Compound & Case & Functional & Remark & Result \\
\hline
bare Ge(100), with buckled dimers (p(2×2)) & band of the symmetric C-H stretch of CH3 bonded to N (one mode per cell) at the reacting site after the step SiMe3(NMe2) → SiMe3* + NMe2*, 1.3 nm² cell & rev-vdW-DF2 & the product may have lower forms & average length of the stretching bonds 1.113 Å \\
bare Ru(0001) & band of the antisymmetric N-C stretch of CH3 bonded to N (mixed with the rock of CH3 bonded to N; the 2nd highest in wavenumber of 3 such; one mode per cell) at the reacting site after the step Ti(NMe2)4 → Ti(NMe2)3* + NMe2*, 1.0 nm² cell & DFT-PBEsol & the product may have lower forms & average length of the stretching bonds 1.457 Å \\
a-InGaZnO$_{4}$ surface at a coverage of 6.9 OH/nm² & band of the antisymmetric Si-Cl stretch of Cl bonded to Si (3 modes per cell) at the reacting site before the step O-Si(SiCl3)Cl2* + H2O → O-Si(SiCl3)Cl(OH)* + HCl (earlier: Si2Cl6 binds at O-H and loses Cl as HCl; SiCl3 = trichlorosilyl), lateral cell size 1.2 nm² & r2SCAN+rVV10 & one small patch, and a learned potential made the glass & average length of the stretching bonds 2.051 Å; Cartesian force constant of the bonded pair projected onto the bond axis 14.4 eV/Å²; share of the assigned vibration in the band 78 % \\
SiO$_{2}$(101) (α-cristobalite, 4.9 single silanols/nm²) & band of the O-H stretch of weakly hydrogen-bonded OH bonded to Hf and Si (one mode per cell) at the reacting site after the step Hf-O-H* + TiCl4 → Hf-O-TiCl3* + HCl (earlier: HfCl4 binds at O-H and loses Cl as HCl, then H2O replaces the grafted group's Cl with OH, releasing HCl (three times)), lateral cell size 1.6 nm² & DFT-PBEsol & the product may have lower forms & average length of the stretching bonds 0.992 Å \\